Simulation summary

Q: What does PBEsol give for a sheet of Ga6TeSe2S3 (remark: doubtful)?
A: The CBM depth below vacuum is 4.17 eV.

Task: estimate the WC result for luzonite AlGa3As4 in P-43m.
Answer: softest optical mode frequency at q = 0 (negative if unstable) 69.70 cm-1

Task: estimate the HSE06@PBE result for defect chalcopyrite CdIn2Se4 in I-4.
Answer: computed minimum direct band gap 1.725 eV
Measurements on CdIn2Se4 (I-4) find a smallest direct gap of 1.49 eV (β, absorption edge).

Q: What does SCAN give for LuNbO4 in P-4m2 (remark: doubtful)?
A: The electron effective mass is 0.68 m_0.

Q: What does GFN1-xTB (tight binding) give for InGaP2 in P3m1 (+4.5% shear strain between [11-20] and [1-100])?
A: The softest optical mode frequency at q = 0 (negative if unstable) is 53.24 cm-1.

Q: What does PET-MAD-S 1.6 (machine-learned potential) give for As2GaIn in P3m1 (ε_biax = +1.5% in the (11-20) plane, all other strains zero)?
A: The total energy per atom referenced to zero strain is 4.989 meV atom⁻¹ and the ⟨σ∥⟩ (tension positive) is 2.019 GPa.

Task: estimate the HSE06@PBE result for Si.
Answer: computed minimum direct band gap 3.283 eV
Experimentally, it has a smallest direct gap of 3.4 eV (298 K, at Γ).

Task: estimate the r2SCAN result for AlCu2Ru in Fm-3m.
Answer: D(E) averaged from about 0.2 eV below to about 0.2 eV above EF 0.579 states/eV per atom and Fermi-surface average of vF 3.946 10⁵ m/s